| formula | space group | case | theory | remark | result |
|---|---|---|---|---|---|
| mercury antimonide HgSb$_{2}$ | I4$_{1}$/amd, tetragonal | (110) slab, 4.1 Å slab | PBEsol | - | valence band maximum below the vacuum level 4.22 eV |
| pyrochlore Pt$_{2}$Bi$_{2}$O$_{7}$ | - | substitutional Cd impurity at the Bi site (Cd$_{\mathrm{Bi}}$), on 1 of 8 sublattice sites | HSE06 | - | calculated largest eigenvalue gap in the neighborhood of the Fermi level 1.942 eV; calculated gap between the highest occupied and lowest unoccupied levels 0.000 eV |
| Cu$_{6}$TiGeSe$_{8}$ | I-4m2, tetragonal | - | MS1 | - | density of states within about 0.4 eV of the Fermi energy 0.529 states/eV per atom |
| francium gold chloride FrAuCl$_{3}$ | I4/mmm, tetragonal | substitutional Ni impurity at the Au site (Ni$_{\mathrm{Au}}$) (4-fold site), on 1 of 8 sublattice sites | N12 | - | net spin magnetization integrated over the cell 0.988 μB; highest spin moment of any atom 0.574 μB |
| KGdTe4 | P4/nbm | (100) surface, 10.1 Å film | HSE06 | - | EA 3.60 eV |
| ordered Mg$_{0.2}$Cd$_{0.4}$Zn$_{0.4}$O | I-4m2, tetragonal | neutral O vacancy (V$_{\mathrm{O}}$) (next to 4 Zn), relative to the pure elements, supercell of 50 atoms | r2SCAN | - | formation energy E$_{f}$ 4.11 eV |
| RhPt$_{2}$Ga$_{2}$ intermetallic | P-3m1, trigonal | (10-11) slab, 8.8 Å slab | PBEsol | - | work function φ 5.14 eV |
| gallium bismuth antimonide Ga$_{4}$Bi$_{3}$Sb | P-43m, cubic | - | HSE06 | doubtful: it includes the strain energy of another functional's geometry | formation energy referenced to the F-43m phases of GaSb and GaBi 5.242 meV per atom |
| Ir$_{2}$Co$_{3}$Ag intermetallic | P3m1, trigonal | - | PBEsol | without LO-TO splitting | highest phonon wavenumber at q = 0 (without LO–TO splitting) 296 cm^-1 |
| CsC$_{2}$O$_{2}$ | C2/m, monoclinic | neutral H interstitial (H$_{\mathrm{i}}$), relative to the pure elements, supercell of 40 atoms | WC | doubtful: it includes the strain energy of another functional's geometry | formation energy E$_{f}$ 1.33 eV |
| TaCo$_{4}$Al$_{5}$ intermetallic | P4/mmm, tetragonal | (101) slab, 8.3 Å slab | vdW-DF | - | density of states within about 0.2 eV of the Fermi energy 0.693 states/eV per atom |
| sodium silver fluoride NaAgF$_{2}$ | P6$_{3}$/mmc, hexagonal | - | LDA | - | calculated largest eigenvalue gap in the neighborhood of the Fermi level 1.269 eV; calculated gap between the highest occupied and lowest unoccupied levels 1.269 eV |
| SrCu2O2 | I41/amd | S substituting for O, 1 in 20 | r2SCAN | - | energy of substitution 1.67 eV |
| Ti4C3Bi | P63/mmc | - | HSE06 | - | ΔE$_{f}$ -0.81 eV/atom |
| TaNi$_{3}$Al$_{2}$ intermetallic | P4/mmm, tetragonal | - | r2SCAN | - | unit cell dimension a 2.831 Å; lattice constant c 9.333 Å; mass per unit volume 9.123 g/cm^3; average distance from each atom to its closest neighbor 2.490 Å; average distance between Ni and its 8 nearest neighbours 2.540 Å |
| La$_{4}$IrRh$_{3}$Au$_{2}$ intermetallic | Cm, monoclinic | - | PBEsol+DMFT | - | largest screened d-shell local moment in the paramagnetic phase 0.056 μB; maximum equal-time d-shell moment 1.192 μB; quasiparticle mass enhancement 1.044 |
| MoSi2-type Ti2Pd | I4/mmm | Si substituting for Ti, 1 in 18 | r²SCAN+SOC | - | density of states within about 0.4 eV of the Fermi energy 0.726 states/eV per atom |
| IrNi$_{6}$CuAg$_{4}$ intermetallic | Imm2, orthorhombic | - | PET-OMat-S (machine-learned potential) | - | K$_{0}$ 152 GPa |
| ordered Hf$_{0.5}$Zr$_{0.5}$Al$_{2}$ | F-43m, cubic | neutral Zr vacancy (V$_{\mathrm{Zr}}$), 24-atom simulation cell | rVV10 | - | density of states within about 0.4 eV of the Fermi energy 0.419 states/eV per atom |
| cobalt palladium silicide CoPdSi | P4/nmm, tetragonal | neutral Si-on-Pd antisite defect (Si$_{\mathrm{Pd}}$), relative to the pure elements, supercell of 24 atoms | r²SCAN+rVV10 | - | formation energy E$_{f}$ 1.21 eV |
| Fe2Co3 | - | (0001) film, about 10 Å thick ({111} on the underlying cubic axes), with Ni for the outermost Fe | BEEF-vdW | - | work function φ 5.11 eV |
| In$_{3}$SeF$_{7}$ | - | neutral F vacancy (V$_{\mathrm{F}}$) (site 1 of 3) in a sheet, 33-atom simulation cell | r2SCAN | doubtful | valence band maximum below the vacuum level 4.36 eV |
| YCu4Ga6 | P-6m2 | Al substituting for Ga (12-fold site), 1 in 18 | PBEsol | - | density of states within about 0.4 eV of the Fermi energy 0.318 states/eV per atom |
| TaWMo$_{4}$Al$_{2}$ intermetallic | R-3m, rhombohedral | (11-20) slab, 4.4 Å slab | PET-MAD-S 1.6 (machine-learned potential) | - | surface energy 2.44 J m-2 |